Calculated properties

Formula	Space group	Theory	Volume [Å³/atom]
ScAgNiGa	P-3m1	PET-OMat-S (machine-learned potential)	17